First-principles data

With SCAN+rVV10, we obtain for Ga5PAs3Sb (space group Imm2) (remark: doubtful: it includes the strain energy of another functional's geometry) a formation energy of -0.3 eV per atom. With DFT (PBEsol), we obtain for substitutional Co on the Rh site (5-fold site) in HfRh6Si4 (space group P-6m2) (1 of 18 replaced) a substitutional energy of 0.6 eV. With r2SCAN+rVV10, we obtain for Pt3Ag2 (space group P1) a DOS near E_F (about ±0.4 eV) of 0.781 states/eV per atom. With SevenNet-0+D3(BJ) (machine-learned potential), we obtain for substitutional Ge on the P site (site 2 of 2) in ordered LaP0.75Sb0.25 (space group Pmmm) (1 of 12 replaced) a substitutional energy of 1.7 eV. With HSE06 hybrid DFT, we obtain for substitutional B on the C site in Si3CGe2 (space group C2221) (1 of 4 replaced) a substitutional energy of 0.2 eV. Calculations on K3NaZn2Sn2 (space group Pm) with HISS yield a calculated widest DOS gap near the Fermi level E_F of 0.503 eV and a calculated ε(lowest unoccupied) − ε(highest occupied) of 0.503 eV. Calculations on a 2D form of Sn2PtS5Se (space group Cm) (2L) with HSE06+D3(BJ) (remark: doubtful) yield a valence band maximum below the vacuum level of 6.6 eV. With HISS, we obtain for Nb5Si3 (space group P63/mcm) a DOS near E_F (about ±0.4 eV) of 0.465 states/eV per atom. With DD-RSH-CAM, we obtain for a neutral S monovacancy (next to 3 Cd and 1 Zn) in CdZn3S2Te2 (space group P3m1) (calculated in a cell of 32 atoms) a calculated widest DOS gap near the Fermi level E_F of 1.437 eV and a calculated ε(lowest unoccupied) − ε(highest occupied) of 1.437 eV. Calculations on substitutional Ni on the Co site (site 8 of 9) in Co9Ag7 (space group P3m1) (3.7% Ni substitution) with DFT (PBEsol) yield a lattice parameter along the a axis of 2.661 Å, a unit-cell parameter c of 34.66 Å, an average nearest-neighbor distance at the 12-coordinate dopant site of 2.612 Å and a per-atom volume change ΔV/V_0 of -0.198 %. With DFT (PBEsol), we obtain for Nb substituting for Bi in SrBi2O6 (space group P-31m) (16.7% Nb) a threshold energy for strong absorption (10 per micrometer) of 2.519 eV, an optical reflectance for 589 nm light of 19.39 %, a refractive index n (λ = 589 nm) of 2.568, an imaginary refractive index (589 nm) of 0.110 and an imaginary refractive index (193 nm) of 0.572. With MACE-MPA-0 (machine-learned potential), we obtain for Ta5Nb2Co6 (space group R-3m) a polycrystalline shear modulus in the Voigt-Reuss-Hill approximation of 84.02 GPa, a modulus of elasticity (Hill average) of 225.3 GPa, a C11 of 360.8 GPa, a C12 of 162.3 GPa, a C13 of 174.6 GPa and a C33 of 383.1 GPa. Calculations on ZrSnPtSe6 (space group Cm) with MS1 (remark: doubtful: it includes the strain energy of another functional's geometry) yield a formation energy of -0.7 eV per atom. With DFT (PBEsol), we obtain for a neutral Hf vacancy in HfIr2In (space group I4/mmm) (32-atom cell, from the pure elements) a formation energy E_f of 4.8 eV. With r2SCAN meta-GGA, we obtain for Co2ZnGe (space group P4/mmm) an average volume per atom of 11 Å^3/atom. Calculations on the (100) surface of Pd4Au3Al (space group I4/mmm) (10.2 Å film) with r2SCAN meta-GGA yield a nearest-neighbor distance averaged over all atoms of 2.665 Å, a separation of the film's two opposite outermost atomic planes of 8.651 Å and a min. internuclear distance of 2.575 Å.